Calculated properties

## CH₃C(O)CC(CH₂)O* + O* → CH₃C(O)CC(CH)O* + OH* on Mo(110)
optB88-vdW//rev-vdW-DF2 results
remark: the same calculation in rev-vdW-DF2 missed its lab check
energy barrier measured from the isolated adsorbed reactants: 1.78 eV

## CH₂CHCHCH* + O* → CH₂CHCHC* + OH* on Ru(101̄1)
rev-vdW-DF2 results
remark: this method missed its lab check
energy barrier measured from the isolated adsorbed reactants: 1.13 eV